## β-Si3N4(0001) (6.0 OH/nm², 6.0 NH/nm²), surface O atom (bonded to Si, and to Al of the adsorbate; accepting an H bond from N; 0.1 Å below the adsorbate-free surface's top heavy atom) beside intact adsorbed AlMe2Cl, coverage 0.67 per nm²
PBEsol ΔSCF on r²SCAN+rVV10 geometries results
remark: its lab check passed, but had no case like this; the surface is metastable, as it has a lower form; a bond of the surface opens
O 1s BE (vs. E_vac of the adsorbate-free surface, one-point calibration to experiment): 536.37 eV

## polar monolayer CuBiP2S6 carrying a H-MoTe2 monolayer on top, √3×√3 on 1×1 cells, rotated by 30°, the polar layer strained to fit, as the polar layer's dipole switches from away from H-MoTe2 to toward it
rev-vdW-DF2 results
remark: not checked against measurements; sensitive to the choice of valence shells
energy change ΔE: -0.93 meV/Å²

## second transition state in the aqueous cleavage of the Si-O bond of Si(OH)3-OHf(OH)3 (a cluster model of a silicate of Hf) by water (helped by H3PO4), 3 further explicit waters, etchant at 1 mol/L, associative path; at this point: Si-O breaks
ωB97M-V/SMD//B3LYP-D4 results
Wiberg bond order (WBO) of the silicon–oxygen bond to the leaving group: 0.21
IAO partial charge of the central Si: 1.91 e
leaving-oxygen IAO charge: -0.83 e

## fourth transition state in the aqueous cleavage of the Si-N bond of Si(NH2)3-NHBH2 (a cluster model of SiBN) by water (helped by H3PO4), 3 further explicit waters, etchant at 1 mol/L, associative path; at this point: Si-O forms and H transfer
ωB97M-V/SMD//B3LYP-D4 results
Wiberg bond order (WBO) of the silicon–nitrogen bond to the leaving group: 0.73
IAO partial charge of the central Si: 1.78 e
leaving-nitrogen IAO charge: -0.95 e
Wiberg bond index (WBI) for the incipient Si–O bond: 0.07

## monoclinic HfO2 [P21/c, #14], Ca_{Hf}-H_{i} complex, charge 0, spin 1/2, about C1 symmetry, nucleus: O with 2 Hf at 2.07 to 2.12 Å, 1 O at 2.31 Å and 1 Ca at 2.48 Å, with the most spin
r²SCAN on HSE06 geometries results
remark: this charge is never the stable one
¹⁷O quadrupole coupling constant: -9.82 MHz
∫(ρ↑ − ρ↓) dV over the atom's Voronoi cell: 0.575 electrons

## F-modified Si(100) (13.5 F nm⁻² added to the bare p(2×2) buckled-dimer reconstruction), one impact of a neutral 75 eV Ar atom, incident along the normal, aimed at a point 0.1 Å from the middle of the widest gap between the top atoms, on a line that passes 1.44 Å from F 0.5 Å below the top and 0.89 Å from Si 3.5 Å below the top, slab at 0 K
r²SCAN+rVV10 on r²SCAN geometries results
remark: not checked against measurements; the slab is thin for this impact; one trajectory, not a mean
long-term energy change, relaxed Ar-bearing slab and sputtered species at rest, relative to the intact slab plus the free Ar projectile: 10.91 eV

## Al3Os2 [I4/mmm, #139], free-standing 0.71 nm thick (001) film, 5 atomic layers, both faces Al-terminated and cut 1.26 Å above the next Os layer, 300 K, current along [010]
RPBE on rescaled r²SCAN geometries results
remark: not checked against measurements
G_ball/W: 4.50 G₀/nm
ballistic conductance per unit area: 0.487 ×10¹⁵ S/m²
per-area ballistic conductance ratio (G/A)/(G/A)_bulk: 0.907
conductivity ratio σ/σ_bulk assuming equal, constant relaxation times: 0.997

## amorphous In-Ga oxide (In:Ga = 1:2), O atom (bonded to 2 In and 1 Ga; 3.07 Å from the defect) at interstitial H (charge +1; as a hydroxyl; nearest metals Ga at 2.2 Å, Ga at 2.4 Å, Ga at 2.7 Å, Ga at 2.7 Å and Ga at 2.8 Å)
r2SCAN results
remark: such values missed their lab check; a learned potential made the glass; includes a lasting rearrangement of the glass
C_Q (e²qQ/h) of ¹⁷O: 5.33 MHz
asymmetry parameter η of the electric field gradient tensor: 0.16